## ZnO:Mg (66.7 cat%), layered hexagonal structure with the layers fixed flat, Mg32Zn16O48 SQS supercell, one configuration, coherent with wurtzite (0001) at +2% biaxial strain
LDA results
remark: not checked against measurements
energy relative to the wurtzite film: 30.0 meV per formula unit

## Al2Pd2La in No. 129, DFT-r2SCAN optimised crystal structure
r²SCAN with spin–orbit coupling results
ballistic conductance per area (across the (001) plane): 0.274 ×10¹⁵ S/m²
ballistic conductance per area (across the (100) plane): 0.683 ×10¹⁵ S/m²
ballistic conductance per area (across the (110) plane): 0.664 ×10¹⁵ S/m²
ballistic conductance per area (across the (101) plane): 0.641 ×10¹⁵ S/m²
ballistic conductance per area (across the (111) plane): 0.641 ×10¹⁵ S/m²

## LuNiGe3 in Cmmm, r2SCAN structure, axes c < a < b
LAK + Boltzmann transport with a constant mean free path results
remark: not checked against measurements
transverse orbital magnetoresistance Δρ/ρ (averaged over three axes, with field times mean free path at 100 T nm): 2.5 %
transverse orbital magnetoresistance Δρ/ρ (averaged over three axes, with field times mean free path at 1000 T nm): 62 %
longitudinal orbital magnetoresistance Δρ/ρ (averaged over three axes, with field times mean free path at 100 T nm): 0.89 %
longitudinal orbital magnetoresistance Δρ/ρ (averaged over three axes, with field times mean free path at 1000 T nm): 16 %

## zinc-blende AlAs in F-43m, vacancy on As's site, charge +1, no free-carrier scattering, 1e20 defects/cm³
r²SCAN + T-matrix and Boltzmann transport results
remark: this method missed its lab check on dopants that give free carriers; the defect's scattering is probably a little low; a lower structure may have been missed; this charge state may not be the stable one; rough, as an atom is too loosely held to be harmonic
lattice thermal conductivity at 300 K (free paths limited by boundaries to 20 nm): 6.28 W/(m K)
lattice thermal conductivity at 300 K (free paths limited by boundaries to 100 nm): 10.8 W/(m K)
lattice thermal conductivity at 300 K (free paths limited by boundaries to 1000 nm): 14.7 W/(m K)

## gaseous FeI, name: iron monoiodide
binary-encounter-Bethe (BEB) theory on Hartree-Fock orbitals with an ωB97M-V threshold results
remark: not checked against measurements; Hartree-Fock's electronic state may differ from DFT's; a ground state's spin is unsure
total electron-impact ionization cross section at 8 eV: 0.0769 Å²
total electron-impact ionization cross section at 10 eV: 0.583 Å²
total electron-impact ionization cross section at 12 eV: 1.89 Å²
total electron-impact ionization cross section at 15 eV: 3.83 Å²
total electron-impact ionization cross section at 20 eV: 6.05 Å²
total electron-impact ionization cross section at 30 eV: 8.35 Å²

## bcc Mo(110) / 1 atomic plane of rock-salt TiN(001) / bcc Mo(110) junction, lowest layer named first, shared in-plane supercell holding 7:5:7 surface cells, peak strain 2.6%, angle between close-packed rows across the lower interface 9°, across the upper 9°
PBEsol + Landauer transport results
remark: the same calculation in r2SCAN missed its lab check on sharp joins of pure metals; an idealized interface; a layer is distorted or partly rebuilt
specific resistance: 1.21 fΩ m²
mean electron reflection probability: 60.1 %
Landauer conductance per area: 0.4977 ×10¹⁵ S/m²

## P21/c HfO2 with 3.12% of the cations replaced by Cd, charge-balanced by O vacancies at 1.56% site concentration, σ = 0, single SQS configuration, Hf31CdO63
HSE06 results
mean static permittivity (at fixed strain): 16.8
lowest principal static permittivity (at fixed strain): 14.4
middle principal static permittivity (at fixed strain): 17.5
highest principal static permittivity (at fixed strain): 18.7

## splitting of Al(CH3O)(CH3)2* into Al(CH3O)(CH3)* and CH3* on the Al3Ta(110) surface with aluminum as the outermost layer
r²SCAN+rVV10//rev-vdW-DF2 results
remark: the same calculation in rev-vdW-DF2 missed its lab check; only an estimate, as no saddle converged; the top lies below the separated reactants or products
activation barrier from the adsorbed reactant: 0.15 eV
energy of the transition state relative to the gas-phase reactant: -2.09 eV

## InF3(01-12) facet, top In atom (originally bonded to 6 F) carrying 3 H (the surface has 3 F fewer), surface unit cell of 1.17 nm²
r²SCAN+rVV10 results
remark: a state may be metastable
Bader charge of the In atom: 1.70 e
total Bader charge of the ligands: -1.02 e
outward displacement of the In atom: 0.36 Å
length of the In atom's shortest bond to the surface: 2.09 Å
number of the In atom's remaining bonds to the surface: 3

## monoclinic Ga2O3, Sb substitutional on Ga (Sb_Ga), charge +2, on the Ga site with 6 O at 1.94 to 2.07 Å, atom: O with 2 Ga at 1.89 to 2.03 Å and 1 Sb at 1.97 Å, 2.0 Å from the defect
HSE06 ΔSCF on r²SCAN geometries results
remark: such values missed their lab check
core-level O 1s binding-energy shift (relative to the same site in the perfect crystal): 1.62 eV
core-level O 1s binding-energy shift (relative to the mean over O's sites in the perfect crystal): 1.39 eV

## bare Si(100), with buckled dimers (p(2×2)), O atom (bonded to C; 4.2 Å above the adsorbate-free surface's top heavy atom; one of 3 alike) of intact adsorbed Mo(CO)6, coverage 0.85 per nm²
r²SCAN+rVV10 results
remark: at best metastable, as a reacted form is lower
bond length O-C: 1.14 Å

## borophosphosilicate glass with three B and two P to 14 Si (modelled as Si28B6P4O75), reaction P-O + H2 → P-H + H-O of one molecule with one P-O bond, lowest found in a search over such bonds
r²SCAN on r²SCAN+rVV10 geometries results
remark: the same calculation in r2SCAN+rVV10 missed its lab check on reaction energies; the glass is a bond-switching model
reaction energy (from the free gas and the empty glass, negative if favourable): -0.12 eV

## sinoite (Si2N2O), Cu substitutional on Si (Cu_Si), charge 0, spin 3/2, about C1 symmetry, nucleus: O with 1 Si at 1.60 Å and 1 Cu at 1.81 Å, 1.81 Å from the atom with the most spin
HSE06 results
principal ¹⁷O hyperfine value (smallest in size): -6.77 MHz
principal ¹⁷O hyperfine value (middle in size): -18.2 MHz
principal ¹⁷O hyperfine value (largest in size): -26.1 MHz
core-polarization part of the isotropic ¹⁷O hyperfine coupling: 8.13 MHz

## hydroxylated monoclinic ZrO2(-111), with 4.5 bridging OH per nm², reaction OH* + Hacac → acac* + H2O (Hacac = acetylacetone (enol)), 1.33 nm² cell
ωB97M-V//r²SCAN+rVV10 results
remark: not checked against measurements
reaction energy (from the separated reactants to the adsorbed products): -1.59 eV
reaction energy (from the separated reactants to the separated products): -0.48 eV
reaction energy (from the separated reactants to the separated products, with the surface annealed): -0.65 eV
desorption energy of the gaseous product: 1.12 eV

## Hf(NMe2)4 adsorbed on bare In0.5Ga0.5As(110), coverage 0.51 × 10¹⁴ cm⁻², molecular state
r²SCAN+rVV10 results
remark: the alloy is an ordered stand-in
net Bader charge on the adsorbate: 0.12 e
vacuum level shift on adsorption: -0.87 eV

## polar orthorhombic (Pca21) HfO2 with Sn on 6.25% of the cation sites, (001) film at +2% biaxial strain, one quasi-random Hf30Sn2O64 cell
r²SCAN+rVV10 results
remark: not checked against measurements
mean static permittivity (at fixed strain): 23.2
static permittivity normal to the film (at fixed strain): 24.2
mean optical permittivity: 4.70
static permittivity along the long axis a (at fixed strain): 19.2
static permittivity along b (at fixed strain): 26.3
static permittivity along the polar axis c (at fixed strain): 24.2